YWN3 [C2/c], Y on W's site; r2SCAN with HSE06 band edges; transition level above valence band (+1/-3): 1.99 eV; transition level below conduction band (+1/-3): 1.38 eV
LiTaO3 [Pnma], C on O's site, site 8d at 0.2 0.6 0.71; r2SCAN with HSE06 band edges; transition level above valence band (-1/-2): 3.10 eV; transition level below conduction band (-1/-2): 1.14 eV
CsNa8B21O36 [I-4], Cs vacancy; DD-RSH-CAM (remark: further charges may be stable); transition level above valence band (0/-1): 3.35 eV; transition level below conduction band (0/-1): 6.30 eV
tetragonal BaGe2As2 [#105], vacant barium site, site 2a: 0 0 0; HSE06 hybrid DFT; transition level above valence band (0/-1): 0.00 eV; transition level below conduction band (0/-1): 0.70 eV; transition level above valence band (-1/-2): 0.04 eV; transition level below conduction band (-1/-2): 0.66 eV